Simulation summary

r2SCAN+rVV10 predicts that Rb2RuCl4F2 (C2/m, No. 12) has a formation energy from the elements of -1.92 eV/atom.
PBE predicts that lithium iron nitride (Li$_{3}$FeN$_{2}$) (Ibam, No. 72) has a formation energy from the elements of -0.45 eV/atom.
PBE gives Ti9O (C2/m) a formation energy from the elements of -0.54 eV/atom.
r2SCAN+rVV10 gives LiBaAs$_{7}$ (Ama2, No. 40) a formation energy from the elements of -0.43 eV/atom.
r2SCAN+U predicts that Mn$_{2}$V$_{3}$O$_{8}$ (Cm, No. 8) has a formation energy from the elements of -2.27 eV/atom.
r2SCAN+U predicts that Sr2FeRuO6 (I4/mmm) has a formation energy from the elements of -2.28 eV/atom.
r2SCAN gives Ni$_{3}$Bi$_{2}$S$_{2}$ (R-3m, No. 166) a formation energy from the elements of -0.12 eV/atom.
r2SCAN gives Cs$_{2}$LiVS$_{4}$ (Fddd, No. 70) a formation energy from the elements of -1.40 eV/atom.